rhombohedral Pb3Cd2Te5 in R-3m was studied in MACE-MPA-0 (machine-learned potential), where its C44 equals 18.33 GPa, its Poisson's ratio (Hill) equals 0.332, its longitudinal wave velocity of the polycrystalline aggregate equals 2.867 km s⁻¹, its transverse elastic wave velocity in the polycrystal equals 1.438 km s⁻¹ and its Debye temperature derived from elastic moduli equals 150.4 K.

Within TASK, rhombohedral Na2SrBe2F8 in R-3m is found to have a computed energy gap of 10.9 eV.

rhombohedral ZnHfO3 in R3c was studied in DFT-PBEsol, where its enthalpy of formation equals -2.7 eV atom⁻¹.

monoclinic KAgO2 in C2/m was studied in CAM-B3LYP, where its computed energy gap equals 5.7 eV.

Within mBEEF, tetragonal CePtPO in P4/nmm (remark: doubtful: it includes the strain energy of another functional's geometry) is found to have an enthalpy of formation of -2.0 eV atom⁻¹.

B6NP5 in Pmm2 (-1.5% biaxial strain in the (001) plane) was studied in GFN1-xTB (tight binding), where its computed energy gap equals 1.7 eV.

Within PET-OMAD-S (machine-learned potential), tetragonal Ba2Ag4Sn3P in P-4m2 is found to have a lowest q = 0 optical phonon frequency ν_opt (minus sign if imaginary) of 16.64 cm-1.

tetragonal Sr2Au3AlGe4 in P-4m2 was studied in DFT-r2SCAN, where its V/N equals 21 Å^3/atom.

orthorhombic IrCo3 in Imm2 (biaxially strained by -0.8% in the (001) plane) was studied in PBEsol+DMFT, where its long-time d-shell moment in the paramagnet (maximum over sites) equals 0.616 Bohr magnetons, its largest equal-time local magnetic moment of any d shell equals 1.587 Bohr magnetons and its quasiparticle mass renormalization equals 1.890.

Within DFT-PBEsol, tetragonal Ba2CuInO3S in P4/nmm (+4.5% shear, axes [110] and [001]) (remark: doubtful: the cells may differ in a second way, such as a distortion that only some of them made, so their differences needn't come from the stated change) is found to have a computed min. direct gap of 0.536 eV.

rhombohedral Ag2HfCl6 in R-3 was studied in rev-vdW-DF2, where its C13 equals 15.32 GPa, its C33 equals 37.20 GPa, its C44 equals 7.42 GPa, its Poisson's ratio (Hill) equals 0.356, its longitudinal wave velocity of the polycrystalline aggregate equals 2.673 km s⁻¹ and its transverse elastic wave velocity in the polycrystal equals 1.265 km s⁻¹.

tetragonal GdAgSe2 in I41md (pressure: 1.5 GPa) was studied in DFT-HSE06, where its maximum atom-resolved spin moment equals 6.862 Bohr magnetons.

Within PBE0, wurtzite InN in P63mc (+1.5% biaxial strain in the (0001) plane) (remark: doubtful: the step to a band edge, which was taken from another method's bands, may not hold here) is found to have a computed energy gap of 1.1 eV. Measurements on unstrained InN (P63mc) find a band gap of 0.7 eV (300 K, direct).

Within PET-OMat-S (machine-learned potential), hexagonal LaGe3 in P63/mmc is found to have a V/N of 22 Å^3/atom.

Within EV93, Si2H2Cl4 in P21/c is found to have an average electron effective mass of 2.04 m0.

Within DFT-r2SCAN, In2Al3AsP4 in R3m is found to have a hole effective mass (harmonic mean over directions) of 0.297 m0, a Voigt–Reuss–Hill shear modulus of 41.80 GPa, a Hill-averaged Young's modulus of 106.3 GPa, a C11 of 140.1 GPa and a C12 of 48.92 GPa.

orthorhombic Ag7Cu in Fmmm was studied in PBEsol+D3(BJ), where its average DOS within approximately ±0.2 eV of the Fermi level equals 0.274 states/eV per atom.

hexagonal CoCu15 in P-6m2 was studied in SevenNet-0 (machine-learned potential), where its lowest q = 0 optical phonon frequency ν_opt (minus sign if imaginary) equals 73.98 cm-1.

wurtzite magnesium selenide in P63mc (-2.25% strain applied along the [11-20] axis) was studied in TASK, where its average electron effective mass equals 0.26 m0.

tetragonal RuCoCuAl in P4mm was studied in PET-OMat-S (machine-learned potential), where its V/N equals 12 Å^3/atom.

C4O2Se4 in P21/c was studied in rVV10, where its V/N equals 19 Å^3/atom.

Within DFT (LDA), rhombohedral GeTeF6 in R-3 (pressure: 15 GPa) is found to have a V/N of 12 Å^3/atom.

Cr3Ge in Pm-3n (+1% uniaxial strain along [111]) was studied in DFT-PBEsol, where its computed energy gap equals 0.0 eV. In the lab, unstrained Cr3Ge (A15, Pm-3n) shows a band gap of 0 eV (a metal, no gap).

Within PET-OMat-S (machine-learned potential), orthorhombic W4Ru2CoCu in Amm2 is found to have a Voigt–Reuss–Hill shear modulus of 104.2 GPa, a Hill-averaged Young's modulus of 275.2 GPa, a Poisson's ratio (Hill) of 0.321, a longitudinal wave velocity of the polycrystalline aggregate of 5.077 km s⁻¹, a transverse elastic wave velocity in the polycrystal of 2.607 km s⁻¹ and a Debye temperature derived from elastic moduli of 357.7 K.